Crystal  Symmetry  Theory  Result
LiSmO2  P21/c  r2SCAN  rms displacement u_rms of Li along [100] at T = 298 K 0.096 Å; r.m.s. amplitude of vibration of lithium parallel to the b axis at 298 K 0.087 Å; rms displacement of Li along c at 298 K 0.153 Å; rms displacement u_rms of Sm along [100] at T = 298 K 0.063 Å; r.m.s. amplitude of vibration of samarium parallel to the b axis at 298 K 0.061 Å; rms displacement of Sm along c at 298 K 0.065 Å
Na2Cd3Br8  C2/m  r2SCAN+rVV10  rms displacement u_rms of Br along [100] at T = 298 K 0.171 Å; r.m.s. amplitude of vibration of bromine parallel to the b axis at 298 K 0.158 Å; rms displacement of Br along c at 298 K 0.164 Å
orthorhombic yttrium molybdenum nitride (YMoN₃)  Pmc2₁  r2SCAN  rms displacement u_rms of Y along [100] at T = 298 K 0.066 Å; r.m.s. amplitude of vibration of yttrium parallel to the b axis at 298 K 0.071 Å; rms displacement of Y along c at 298 K 0.073 Å; rms displacement u_rms of Mo along [100] at T = 298 K 0.052 Å; r.m.s. amplitude of vibration of molybdenum parallel to the b axis at 298 K 0.056 Å; rms displacement of Mo along c at 298 K 0.075 Å
MgCdTeSe  R3m  r2SCAN+rVV10  rms displacement of Mg along c at 298 K 0.137 Å; 298 K rms displacement ⟨u_⊥c²⟩^(1/2) of magnesium atoms 0.134 Å; rms displacement of Cd along c at 298 K 0.147 Å; 298 K rms displacement ⟨u_⊥c²⟩^(1/2) of cadmium atoms 0.156 Å; rms displacement of Te along c at 298 K 0.126 Å; 298 K rms displacement ⟨u_⊥c²⟩^(1/2) of tellurium atoms 0.139 Å
orthorhombic rubidium potassium hydride (Rb₂KH₃)  Immm  r2SCAN+rVV10  rms displacement u_rms of Rb along [100] at T = 298 K 0.168 Å; r.m.s. amplitude of vibration of rubidium parallel to the b axis at 298 K 0.164 Å; rms displacement of Rb along c at 298 K 0.167 Å; rms displacement u_rms of K along [100] at T = 298 K 0.164 Å; r.m.s. amplitude of vibration of potassium parallel to the b axis at 298 K 0.175 Å; rms displacement of K along c at 298 K 0.164 Å
maricite-type FeNaO₄P  -  r2SCAN+U  rms displacement u_rms of Na along [100] at T = 298 K 0.118 Å; r.m.s. amplitude of vibration of sodium parallel to the b axis at 298 K 0.117 Å; rms displacement of Na along c at 298 K 0.104 Å; rms displacement u_rms of Fe along [100] at T = 298 K 0.091 Å; r.m.s. amplitude of vibration of iron parallel to the b axis at 298 K 0.094 Å; rms displacement of Fe along c at 298 K 0.093 Å
tetragonal BGeLiO₄  I4̄  r2SCAN  rms displacement of O along c at 298 K 0.084 Å; 298 K rms displacement ⟨u_⊥c²⟩^(1/2) of oxygen atoms 0.074 Å
Ba2MgP2  Ibam  r2SCAN+rVV10  rms displacement u_rms of P along [100] at T = 298 K 0.122 Å; r.m.s. amplitude of vibration of phosphorus parallel to the b axis at 298 K 0.107 Å; rms displacement of P along c at 298 K 0.103 Å
monoclinic yttrium copper vanadium oxide (YCu₃V₄O₁₂)  C2/m  r2SCAN+U  rms displacement u_rms of V along [100] at T = 298 K 0.060 Å; r.m.s. amplitude of vibration of vanadium parallel to the b axis at 298 K 0.061 Å; rms displacement of V along c at 298 K 0.059 Å; rms displacement u_rms of O along [100] at T = 298 K 0.070 Å; r.m.s. amplitude of vibration of oxygen parallel to the b axis at 298 K 0.076 Å; rms displacement of O along c at 298 K 0.071 Å
FeIn(AsO4)2  I-4m2  r2SCAN+U  rms displacement of Fe along c at 298 K 0.082 Å; 298 K rms displacement ⟨u_⊥c²⟩^(1/2) of iron atoms 0.079 Å; rms displacement of In along c at 298 K 0.065 Å; 298 K rms displacement ⟨u_⊥c²⟩^(1/2) of indium atoms 0.066 Å; rms displacement of As along c at 298 K 0.054 Å; 298 K rms displacement ⟨u_⊥c²⟩^(1/2) of arsenic atoms 0.068 Å
monoclinic GeLu₂O₅  P2₁/c  r2SCAN  rms displacement u_rms of Lu along [100] at T = 298 K 0.067 Å; r.m.s. amplitude of vibration of lutetium parallel to the b axis at 298 K 0.062 Å; rms displacement of Lu along c at 298 K 0.069 Å; rms displacement u_rms of Ge along [100] at T = 298 K 0.064 Å; r.m.s. amplitude of vibration of germanium parallel to the b axis at 298 K 0.055 Å; rms displacement of Ge along c at 298 K 0.068 Å
monoclinic CoNaO₆SmW  P2₁  r2SCAN+U  rms displacement u_rms of Na along [100] at T = 298 K 0.112 Å; r.m.s. amplitude of vibration of sodium parallel to the b axis at 298 K 0.120 Å; rms displacement of Na along c at 298 K 0.122 Å; rms displacement u_rms of Sm along [100] at T = 298 K 0.069 Å; r.m.s. amplitude of vibration of samarium parallel to the b axis at 298 K 0.068 Å; rms displacement of Sm along c at 298 K 0.069 Å
Na3DyCl6  P21/c  r2SCAN+rVV10  rms displacement u_rms of Cl along [100] at T = 298 K 0.167 Å; r.m.s. amplitude of vibration of chlorine parallel to the b axis at 298 K 0.158 Å; rms displacement of Cl along c at 298 K 0.178 Å
fergusonite GdNbO₄  -  r2SCAN  rms displacement u_rms of Gd along [100] at T = 298 K 0.068 Å; r.m.s. amplitude of vibration of gadolinium parallel to the b axis at 298 K 0.066 Å; rms displacement of Gd along c at 298 K 0.069 Å; rms displacement u_rms of Nb along [100] at T = 298 K 0.066 Å; r.m.s. amplitude of vibration of niobium parallel to the b axis at 298 K 0.071 Å; rms displacement of Nb along c at 298 K 0.060 Å
YTiSbO6  P-31c  r2SCAN  rms displacement of Y along c at 298 K 0.063 Å; 298 K rms displacement ⟨u_⊥c²⟩^(1/2) of yttrium atoms 0.076 Å; rms displacement of Ti along c at 298 K 0.086 Å; 298 K rms displacement ⟨u_⊥c²⟩^(1/2) of titanium atoms 0.062 Å; rms displacement of Sb along c at 298 K 0.068 Å; 298 K rms displacement ⟨u_⊥c²⟩^(1/2) of antimony atoms 0.056 Å
orthorhombic cesium strontium chloride (CsSr₂Cl₅)  Immm  r2SCAN+rVV10  rms displacement u_rms of Cs along [100] at T = 298 K 0.176 Å; r.m.s. amplitude of vibration of cesium parallel to the b axis at 298 K 0.163 Å; rms displacement of Cs along c at 298 K 0.158 Å; rms displacement u_rms of Sr along [100] at T = 298 K 0.122 Å; r.m.s. amplitude of vibration of strontium parallel to the b axis at 298 K 0.114 Å; rms displacement of Sr along c at 298 K 0.116 Å